First-principles data

DFT-r2SCAN run on amorphous indium zinc oxide with an atomic In:Zn ratio of 5:1, O atom (neighbours In at 2.14 Å (which has 6 O), In at 2.16 Å (6 O), In at 2.17 Å (5 O), In at 2.21 Å (5 O); 3.04 Å from the defect) at an O vacancy (charge 0; the missing O was bonded to 3 In; nearest metals In at 2.3 Å, In at 2.3 Å, In at 2.4 Å, In at 2.8 Å and In at 3.2 Å) (remark: not checked against measurements; a learned potential made the glass; with the core hole its sign may differ) finished: initial-state O 1s core-level binding energy shift relative to the O average in the defect-free film = 0.21 eV, O 1s BE shift (initial state only, same atom, defective minus pristine) = 0.50 eV
DFT-r2SCAN run on excess oxygen atom in a-Ru80P20, in one cell, at the highest saddle of the easiest endless path, with nearby atoms Ru 1.99, Ru 2.02, Ru 2.03, Ru 2.20, Ru 2.32 Å away, without zero-point energy (remark: not checked against measurements; for H in metallic glasses such barriers are mostly above the measured ones; a learned potential made the glass) finished: permeation activation energy EP per atom relative to O2 gas in its triplet state = 0.75 eV, diffusion barrier = 1.31 eV
rev-vdW-DF2 run on Al(Me-amd) adsorbed on Al/Cu-terminated η2-CuAl(001) (axes b < c < a), Me-amd: N,N'-dimethylacetamidinate (remark: this method missed its lab check) finished: formation energy taking Al(s), CH4(g), NH3(g) and H2(g) as the reference states = 2.65 eV
LAK on r2SCAN geometries run on non-crystalline In–Ga–Zn oxide with [In]:[Ga]:[Zn] = 2:1:3, Zn atom (bonded to 4 O and 1 H; to 4 O without the defect; 1.66 Å from the defect) at interstitial H (charge -1; as H on metal; nearest metals Zn at 1.6 Å, Zn at 1.7 Å, Zn at 2.8 Å, Zn at 2.8 Å and Ga at 3.0 Å) (remark: such values missed their lab check; a learned potential made the glass; usually not the lowest form at this charge) finished: QCC C_Q for Zn-67 = 17.4 MHz